First-principles data

According to PET-OMat-S (machine-learned potential), Hf2CoNiSi2Ge2 (space group Pm, No. 6) (Pm ordered phase, 50% dissimilar pairs) has a total energy with respect to the Pm configuration with 75% unlike-atom pairs of 9.236 meV atom⁻¹.